DFT results

Crystal; System; Theory; Remark; Result
non-crystalline In–Ga–Zn oxide with [In]:[Ga]:[Zn] = 3:1:2; "O atom (bonded to 2 In and 2 Ga; to 3 In and 1 Ga without the defect; 2.94 Å from the defect) at interstitial H (charge -1; as a hydroxyl; nearest metals Zn at 2.2 Å, In at 2.4 Å, In at 2.6 Å, In at 2.7 Å and Ga at 3.0 Å)"; HSE06 on r²SCAN geometries; "such values missed their lab check; a learned potential made the glass; metals trap two of the electrons, and in HSE06 such forms are almost never as stable as charge +1"; C_Q(¹⁷O) 4.70 MHz
a-Al2O3 (7.2 OH/nm²); "trimethylgallium adsorbed on a full inhibitor layer of (dimethylamino)trimethylsilane (bound by SiMe3(NMe2) + H* → SiC3H9* + C2H7N; 2.7 per nm²), less one molecule per cell,, 1.11 nm² periodic slab, gas held at 10 Pa"; transition-state theory on rev-vdW-DF2//r²SCAN+rVV10; "not checked against measurements; one patch of a glass that a learned potential made; the slab has a lower form; with estimated vibrations"; log10(equilibrium coverage) of the molecularly adsorbed species at 250 °C, as a fraction of sites and with reactions neglected -5.5